First-principles data

Within hybrid DFT (HSE06), As_P (next to 4 Sc, 4 Ti and 1 Zr) in tetragonal ScZrTi₂P₂ [I4mm, tetragonal] (1 out of 10) is found to have a density of states within about 0.4 eV of the Fermi level of 0.519 states/eV per atom.
Within BEEF-vdW, a (11-20)-oriented film of LaAg₂Zn (about 11 Å thick, orientation given in the ordered crystal's axes, with gold in place of the outermost silver) is found to have a density of states within about 0.2 eV of the Fermi level of 0.772 states/eV per atom.
ilmenite NiTiO3 [R-3] was studied in hybrid DFT (HSE06) (remark: not the ground state), where its formation energy equals -2.54 eV per atom. In the lab, NiTiO3 (R-3) shows a formation enthalpy of -1202.4 kJ/mol (298 K).
Within DFT-PBEsol, the (100) surface of Na2CdSnS4 [I-4] (12.9 Å film) is found to have a surface energy of 0.34 J/m².
Within r²SCAN+SOC, Ta substituting for Nb in NbMo7 [R-3m] (1 in 4) (remark: doubtful: it includes the strain energy of another functional's geometry) is found to have a substitution energy of -0.14 eV.
Within DFT-PBEsol, CsRbSb2S4 [C2] is found to have a mean electron effective mass of 0.61 electron masses.
Within TM, Sb_Se (site 1 of 5) in a sheet of Hf₃TiS₃Se₅ (1 out of 15) (remark: doubtful) is found to have a work function of 5.51 eV.
Within optPBE-vdW, Nb_Mg in rock-salt magnesium selenide (1 out of 16) is found to have a net spin moment of the cell of 2.998 μB and a largest spin moment on one atom of 1.958 μB.
Within HISS+SOC, tetragonal PtCuGa₄(101) surface [P4/mmm, tetragonal] (13.5 Å thick) (remark: doubtful: it includes the strain energy of another functional's geometry) is found to have a surface energy of 1.05 J/m².
Within DFT (r2SCAN), RbKLiAs [P21/m] is found to have a shear modulus (Hill average) of 8.82 GPa, a Young's modulus (Hill average) of 22.59 GPa, a Poisson's ratio (Hill average) of 0.281, a longitudinal speed of sound in a polycrystal of 3.280 km/s, a transverse speed of sound in a polycrystal of 1.811 km/s and an elastic Debye temperature of 189.5 K.
Within hybrid DFT (HSE06), tetragonal Y₄SiSe₃(100) surface [I4/mmm, tetragonal] (11.4 Å thick) is found to have a calculated band gap of 0.00 eV.
orthorhombic HfMoZr₆O₁₆ [I222, orthorhombic] was studied in DFT (r2SCAN) (remark: doubtful: the run may have ended in a false, metastable or unconverged electronic or spin state), where its calculated band gap equals 0.00 eV.
Within DFT (r2SCAN), monoclinic Ni₆Au₂Sn₇Pb₅ [Pm, monoclinic] is found to have a mean distance from Sn to its 4 nearest neighbours of 2.726 Å and a mean distance from Pb to its 4 nearest neighbours of 2.767 Å.
orthorhombic ordered CdS₀.₆Se₀.₄ [Imm2, orthorhombic] was studied in RS-DDH, where its calculated widest gap near the Fermi level equals 1.726 eV and its calculated gap between filled and empty levels equals 1.726 eV.
tetragonal Fe₂CoPt₇Ni₄ [P4mm, tetragonal] was studied in SevenNet-l3i5 (machine-learned potential), where its formation energy equals -0.11 eV per atom.
Within AM05, LuCuO2 [R-3m] is found to have a calculated smallest direct gap of 2.798 eV.
The (001) surface of Sr2Rh3Sb4 [Fmmm] (13.3 Å film) was studied in DFT (r2SCAN), where its density of states within about 0.2 eV of the Fermi level equals 0.583 states/eV per atom.
Fe_Pt (site 1 of 3) in tetragonal Co₄Pt₅Zn [P4/mmm, tetragonal] (Fe doping level: 10%) was studied in PBEsol+DMFT, where its largest lasting moment of a d shell in the paramagnet equals 2.530 μB and its largest instantaneous moment of a d shell equals 2.779 μB.
Within DFT (r2SCAN), B82-Zr₂Al is found to have a lattice constant a of 4.899 Å, a lattice constant c of 5.937 Å, a density of 5.636 g/cm³, a mean distance to the nearest neighbour of 2.875 Å and a mean distance from Zr to its 11 nearest neighbours of 3.103 Å. Experiment gives it a = 4.894, c = 5.928 Å (hexagonal). Experiment gives Zr2Al (phase not stated) a density of 5.654 g/cm³ (X-ray density).
Within hybrid DFT (HSE06), monoclinic Sr₃Au₂Pb₄ [C2/m, monoclinic] is found to have a formation energy of -0.54 eV per atom.
Within hybrid DFT (HSE06), N_O (site 1 of 3) in tetragonal silicon(IV) oxide [I4₁/amd, tetragonal] (N doping level: 3.12%) is found to have a lattice constant a of 7.104 Å, a lattice constant c of 17.65 Å, a mean distance from the doped site to its 2 nearest neighbours of 1.694 Å and a change in volume per atom of -1.055 %.
V_Ti× (site 2 of 2) in hexagonal Ti₆GaSi [P-6m2, hexagonal] (24-atom supercell) was studied in optB88-vdW, where its density of states within about 0.4 eV of the Fermi level equals 1.112 states/eV per atom.
tetragonal MnPd₄Cu₄ [I4/mmm, tetragonal] was studied in DFT-PBEsol, where its formation energy equals -0.11 eV per atom.
Within hybrid DFT (HSE06), the (100) surface of TiGeO4 [I-4m2] (9.3 Å film) is found to have a mean distance to the nearest neighbour of 1.838 Å, a distance between the film's outermost nuclei of 7.857 Å and a shortest distance between two atoms of 1.746 Å.